Simulation summary

With r2SCAN+rVV10, we obtain for a TiS₂ contact to 1L-GaS an unrelaxed interfacial cleavage energy of 0.236 J m⁻², an interfacial separation d_int of 3.347 angstrom, a work function Φ of the contact of 6.002 eV and an E_vac(with sheet) − E_vac(without sheet) of -0.190 eV.

Calculations on AgInS₂ (110) (I4̄2d) covered by BeTe (110) (F4̄3m), coincidence cell 2 with r2SCAN+rVV10 (remark: this method missed its lab check) yield a barrier height for holes going from BeTe to AgInS₂ of 0.16 eV and a barrier height for electrons going from AgInS₂ to BeTe of 1.40 eV.

Calculations on I-42d CuGaSe2(110) on P-4m2 Ga2AsP(100) [zincblende (110)] with r2SCAN+rVV10 yield a W_sep of 1.56 J m⁻², a shortest interatomic distance across the interface of 2.21 angstrom and an interface dipole barrier of 0.03 eV.

With r2SCAN+rVV10, we obtain for Sc (0001) on wurtzite-type BeO (101̄0) (remark: this method failed its lab check) a W_sep of 1.07 J m⁻², an interfacial work of adhesion (bounded above by 2γ of the metal) of 1.07 J m⁻² and an equilibrium wetting angle θeq of 106 deg.

With HSE06 + spin-orbit coupling, we obtain for the Ge/MgS₁₋ₓSeₓ (x = 0.0625) heterojunction, (110) orientation, at the in-plane lattice constant of GaAs (remark: this method failed a lab check: barrier for electrons) a barrier height for electrons going from Ge to MgS₀.₉₃₇₅Se₀.₀₆₂₅ of 0.481 eV.

With r2SCAN+rVV10 with HSE06 band edges, we obtain for Li₂ZrF₆ (101̄0) (P3̄1m) covered by ZrO₂ (110) (Fm3̄m) a barrier height for holes going from ZrO₂ to Li₂ZrF₆ of 3.89 eV and a barrier height for electrons going from Li₂ZrF₆ to ZrO₂ of -0.10 eV.

With r2SCAN+rVV10 with dielectric-dependent hybrid r2SCAN band edges, we obtain for Si (110) (Fd3̄m) covered by AgGaS₂ (110) (I4̄2d) (remark: this method missed its lab check) a barrier height for holes going from AgGaS₂ to Si of -1.37 eV and a barrier height for electrons going from Si to AgGaS₂ of 0.17 eV.

With r2SCAN+rVV10 with HSE06 band edges, we obtain for Ge (100) (Fd3̄m) covered by MnSe (100) (Fm3̄m) a barrier height for holes going from MnSe to Ge of -1.10 eV and a barrier height for electrons going from Ge to MnSe of 0.43 eV.

Calculations on Pt (111) on BN (0001) (layered boron nitride type) with r2SCAN+rVV10 (remark: this method failed its lab check) yield a W_sep of 0.58 J m⁻², an interfacial work of adhesion (bounded above by 2γ of the metal) of 0.58 J m⁻² and an equilibrium wetting angle θeq of 137 deg.

With HSE06 + spin-orbit coupling, we obtain for the ZnTe/CdSe heterojunction, (001) orientation, at the in-plane lattice constant of InP a barrier height for electrons going from ZnTe to CdSe of -1.609 eV, a barrier height for holes going from ZnTe to CdSe of 0.892 eV, a theoretical energy gap of ZnTe of 2.021 eV and a theoretical energy gap of CdSe of 1.304 eV. Experiment gives the interface of ZnTe with CdSe a conduction band offset of 1.35 eV (ZnTe's edge is the higher, film) and a valence band offset of 0.64 eV (in size).

With r2SCAN+rVV10, we obtain for Pnma Ni2Ge(001) on F-43m InAs(110) a shortest interatomic distance across the interface of 2.31 angstrom and a potential step due to the interface dipole of 0.32 eV.

Calculations on I4/mcm Mo5Si3(100) on P213 RuSi(100) with r2SCAN+rVV10 yield a shortest interatomic distance across the interface of 2.42 angstrom and a potential step due to the interface dipole of -0.46 eV.